Computed values

crystal	system	theory	remark	result
amorphous SiO2 with 4.1 OH per nm²	reaction OH* + CF3COOH → O2CCF3* + H2O (surface group's replacement), 1.45 nm² cell	transition-state theory on rev-vdW-DF2//r2SCAN+rVV10	not checked against measurements; one patch of a glass that a learned potential made	log10 of the rate constant of crossing the barrier in s⁻¹ (from the adsorbed state, 300 °C) 2.0; log10 of the rate constant of crossing the barrier in s⁻¹ (from the adsorbed state, 400 °C) 3.4
clean InP(110)	reaction Bi (adatom) + P (top layer) → Bi (top layer) + P (adatom) (an adatom's exchange into the top layer), 1.47 nm² cell	transition-state theory on RPBE//r2SCAN+rVV10	not checked against measurements; a lower path may exist	log10 of the rate constant of crossing the barrier in s⁻¹ (400 °C) 2.8; log10 of the rate constant of crossing the barrier in s⁻¹ (550 °C) 4.6; log10 of the rate constant of crossing the barrier in s⁻¹ (700 °C) 5.8
otherwise Cl-covered Si(001)-2×1	reaction Si3H8(g) → SiH(SiH3)2* + H* (dissociative adsorption) at the two atoms of one dimer (bare Si and bare Si), 2.36 nm² cell	transition-state theory on r2SCAN+rVV10	this method missed its lab check on barriers	log10 of the rate constant of crossing the barrier in s⁻¹ (from the adsorbed state, 800 °C) 11.9; log10 of the rate constant of crossing the barrier in s⁻¹ (from the adsorbed state, 1000 °C) 12.0
Ir(111) bearing 3.9 terrace O per nm²	etch step *IrO + *O → IrO2(g) (the Ir is an adatom, and takes O from the terrace), A = 1.02 nm² per surface cell	transition-state theory on rev-vdW-DF2//r2SCAN+rVV10	not checked against measurements; a higher saddle may lie on the way; the products lie above the transition state	log10 of the rate constant of crossing the barrier in s⁻¹ (25 °C) 0.8; log10 of the rate constant of crossing the barrier in s⁻¹ (250 °C) 6.1; log10 of the rate constant of crossing the barrier in s⁻¹ (600 °C) 8.9
Si0.5Ge0.5(100)-(2×1), with one H on each dimer atom	reaction Si-H* + AlMe2(OiPr) → Si-AlMe(OiPr)* + CH4 (ligand exchange on a hydrogen-ended surface), 1.22 nm² cell	transition-state theory on ωB97M-V//r2SCAN+rVV10 with a CCSD(T) cluster correction	not checked against measurements; one random arrangement of the alloy	log10 of the rate constant of crossing the barrier in s⁻¹ (from the adsorbed state, 100 °C) -6.9; log10 of the rate constant of crossing the barrier in s⁻¹ (from the adsorbed state, 200 °C) -2.8; log10 of the rate constant of crossing the barrier in s⁻¹ (from the adsorbed state, 300 °C) -0.1; log10 of the rate constant of crossing the barrier in s⁻¹ (from the adsorbed state, 400 °C) 1.8
H-terminated Ge(001)-(2×1) under +1.5% in-plane strain	reaction H* + H* → H2(g) (recombinative desorption; both atoms leave one Ge atom) with both atoms from the first of two neighbouring top atoms that aren't dimerised (GeH-H and GeH-H), lateral cell area of 2.64 nm²	transition-state theory on ωB97M-V//r2SCAN+rVV10	r2SCAN+rVV10 missed its lab check on barriers	log10 of the rate constant of crossing the barrier in s⁻¹ (300 °C) -1.8; log10 of the rate constant of crossing the barrier in s⁻¹ (400 °C) 0.5; log10 of the rate constant of crossing the barrier in s⁻¹ (500 °C) 2.2
Nb(110) with 0.8 F per nm² on its terrace	etch step *NbF + *F → NbF2(g) (the Nb is an adatom, and takes F from the terrace), 1.23 nm² cell	transition-state theory on r2SCAN+rVV10	not checked against measurements; a higher saddle may lie on the way; the products lie above the transition state	log10 of the rate constant of crossing the barrier in s⁻¹ (25 °C) 5.9; log10 of the rate constant of crossing the barrier in s⁻¹ (250 °C) 8.8; log10 of the rate constant of crossing the barrier in s⁻¹ (600 °C) 10.4
clean Si(001)-(2×1) with one C atom in the nearest equivalent top-layer site not bonded to the reaction site	reaction PH3(g) → PH2* + H* (dissociative adsorption) at the two atoms of one dimer (bare Si and bare Si), lateral cell area of 2.36 nm²	transition-state theory on rev-vdW-DF2//r2SCAN+rVV10	r2SCAN+rVV10 missed its lab check on barriers	log10 of the rate constant of crossing the barrier in s⁻¹ (from the adsorbed state, 1000 °C) 10.2
Ru(0001) bearing 6.0 terrace Cl per nm²	etch step *RuO2Cl + *Cl → RuO2Cl2(g) (the Ru is an adatom, and takes Cl from the terrace), A = 1.01 nm² per surface cell	transition-state theory on rev-vdW-DF2//r2SCAN+rVV10	not checked against measurements; its electronic state is in doubt; the products lie above the transition state; the saddle may be that of another motion	log10 of the rate constant of crossing the barrier in s⁻¹ (25 °C) 10.7; log10 of the rate constant of crossing the barrier in s⁻¹ (250 °C) 11.4; log10 of the rate constant of crossing the barrier in s⁻¹ (600 °C) 11.8
AlN(10-10), with one NH2 on each top Al and one H on each top N	reaction N-H* + N-AlMe(OiPr)* → (N)2Al(OiPr)* + CH4 (later ligand exchange; following N-H* + AlMe2(OiPr) → N-AlMe(OiPr)* + CH4; the grafted Al is bonded to one N and one NH2 of the surface), 0.93 nm² cell	transition-state theory on rev-vdW-DF2//r2SCAN+rVV10	r2SCAN+rVV10 missed its lab check on barriers; may be largely strain	log10 of the rate constant of crossing the barrier in s⁻¹ (100 °C) -6.5; log10 of the rate constant of crossing the barrier in s⁻¹ (200 °C) -2.5; log10 of the rate constant of crossing the barrier in s⁻¹ (300 °C) 0.2; log10 of the rate constant of crossing the barrier in s⁻¹ (400 °C) 2.1
bare Rh(111)	reaction HfCl4 → HfCl3* + Cl* (dissociative adsorption), 0.99 nm² cell	transition-state theory on RPBE//r2SCAN+rVV10	r2SCAN+rVV10 missed its lab check on barriers; its electronic state is in doubt; r2SCAN+rVV10's magnetism here may be an artefact	log10 of the rate constant of crossing the barrier in s⁻¹ (from the adsorbed state, 100 °C) 9.2; log10 of the rate constant of crossing the barrier in s⁻¹ (from the adsorbed state, 200 °C) 9.9; log10 of the rate constant of crossing the barrier in s⁻¹ (from the adsorbed state, 300 °C) 10.4; log10 of the rate constant of crossing the barrier in s⁻¹ (from the adsorbed state, 400 °C) 10.7
H-terminated Si0.75Ge0.25(001)-(2×1)	reaction H* + H* → H2(g) (recombinative desorption) at neighbouring atoms of two dimers in one row (Si-H and Si-H), lateral cell area of 2.41 nm²	transition-state theory on r2SCAN+rVV10	this method missed its lab check on barriers; one random arrangement of the alloy	log10 of the rate constant of crossing the barrier in s⁻¹ (400 °C) -3.2; log10 of the rate constant of crossing the barrier in s⁻¹ (600 °C) 0.8; log10 of the rate constant of crossing the barrier in s⁻¹ (800 °C) 3.3; log10 of the rate constant of crossing the barrier in s⁻¹ (1000 °C) 5.1
adsorbate-free InN(11-20)	reaction Mg (adatom) + In (top layer) → Mg (top layer) + In (adatom) (an adatom's exchange into the top layer), lateral cell area of 1.40 nm²	transition-state theory on RPBE//r2SCAN+rVV10	not checked against measurements	log10 of the rate constant of crossing the barrier in s⁻¹ (400 °C) 9.6; log10 of the rate constant of crossing the barrier in s⁻¹ (550 °C) 10.2; log10 of the rate constant of crossing the barrier in s⁻¹ (700 °C) 10.5
hydroxylated α-Al2O3 substrate, (0001) face, bridging OH site density 15.3 nm⁻²	reaction O-H* + O-GaEt2* → (O)2GaEt* + C2H6 (later ligand exchange; following O-H* + GaEt3 → O-GaEt2* + C2H6; the grafted Ga is bonded to one O and one OH of the surface), lateral cell area of 1.37 nm²	transition-state theory on rev-vdW-DF2//r2SCAN+rVV10	r2SCAN+rVV10 missed its lab check on barriers	log10 of the rate constant of crossing the barrier in s⁻¹ (100 °C) 0.7; log10 of the rate constant of crossing the barrier in s⁻¹ (200 °C) 3.2; log10 of the rate constant of crossing the barrier in s⁻¹ (300 °C) 4.9; log10 of the rate constant of crossing the barrier in s⁻¹ (400 °C) 6.0
adsorbate-free GaN(10-10)	reaction Al(CH3)3(g) → Al(CH3)2* + CH3* (dissociative adsorption; Al(CH3)2 goes to the N atom and CH3 to the Ga atom) at two top atoms that surface each other across a trough (bare Ga and bare N), lateral cell area of 1.32 nm²	transition-state theory on ωB97M-V//r2SCAN+rVV10	r2SCAN+rVV10 missed its lab check on barriers	log10 of the rate constant of crossing the barrier in s⁻¹ (from the adsorbed state, 700 °C) 11.2; log10 of the rate constant of crossing the barrier in s⁻¹ (from the adsorbed state, 900 °C) 11.4; log10 of the rate constant of crossing the barrier in s⁻¹ (from the adsorbed state, 1100 °C) 11.5
Mo(110) with 3.6 Cl per nm² on its terrace	etch step *MoO2Cl + *Cl → MoO2Cl2(g) (the Mo is an adatom, and takes Cl from the terrace), 1.12 nm² cell	transition-state theory on RPBE//r2SCAN+rVV10	not checked against measurements; the products lie above the transition state	log10 of the rate constant of crossing the barrier in s⁻¹ (25 °C) 2.8; log10 of the rate constant of crossing the barrier in s⁻¹ (250 °C) 7.0; log10 of the rate constant of crossing the barrier in s⁻¹ (600 °C) 9.3
β-Si3N4(0001) with 6.0 surface NH2 and 6.0 surface NH species per square nanometre	reaction N-MoCl4* + N2H4 → N-MoCl3(NHNH2)* + HCl (co-reactant's ligand exchange; following N-H* + MoCl5 → N-MoCl4* + HCl; the grafted Mo is bonded to one N of the surface; one surface proton has also moved), lateral cell area of 1.50 nm²	transition-state theory on HSE06-D3(BJ)//r2SCAN+rVV10	r2SCAN+rVV10 missed its lab check on barriers; a lower path may exist; the products lie above the transition state; the saddle may be that of another motion	log10 of the rate constant of crossing the barrier in s⁻¹ (from the adsorbed state, 300 °C) 4.0; log10 of the rate constant of crossing the barrier in s⁻¹ (from the adsorbed state, 400 °C) 5.4
hydroxylated rutile SnO2(110) at terminal and bridging OH coverages of 4.7 and 4.7 per nm²	reaction O-H* + MoO2Cl2 → O-MoO2Cl* + HCl (first ligand exchange), lateral cell area of 1.29 nm²	transition-state theory on ωB97M-V//r2SCAN+rVV10	r2SCAN+rVV10 missed its lab check on barriers; sensitive to the slab's thickness	log10 of the rate constant of crossing the barrier in s⁻¹ (from the adsorbed state, 400 °C) 8.2
bixbyite In2O3(111) ALD starting surface with 3.4 bridging hydroxyls (OH) per nm²	reaction O-H* + O-GaMe2* → (O)2GaMe* + CH4 (later ligand exchange; following O-H* + GaMe3 → O-GaMe2* + CH4; the grafted Ga is bonded to one O and one OH of the surface), lateral cell area of 1.78 nm²	transition-state theory on r2SCAN+rVV10	this method missed its lab check on barriers; a lower path may exist; may be largely strain	log10 of the rate constant of crossing the barrier in s⁻¹ (100 °C) -6.0; log10 of the rate constant of crossing the barrier in s⁻¹ (200 °C) -2.0; log10 of the rate constant of crossing the barrier in s⁻¹ (300 °C) 0.6; log10 of the rate constant of crossing the barrier in s⁻¹ (400 °C) 2.4
clean Si(001)-2×1, strained by −1.5% in its plane	reaction Al (second layer) + Si (top layer) → Al (top layer) + Si (second layer) (direct exchange between the top two layers; the two bonded atoms swap places directly, with no adatom or vacancy to help), 2.29 nm² cell	transition-state theory on HSE06-D3(BJ)//r2SCAN+rVV10	not checked against measurements; its electronic state is in doubt; the reference surface relaxed to a lower form	log10 of the rate constant of crossing the barrier in s⁻¹ (400 °C) 2.9; log10 of the rate constant of crossing the barrier in s⁻¹ (600 °C) 5.4; log10 of the rate constant of crossing the barrier in s⁻¹ (800 °C) 7.0; log10 of the rate constant of crossing the barrier in s⁻¹ (1000 °C) 8.0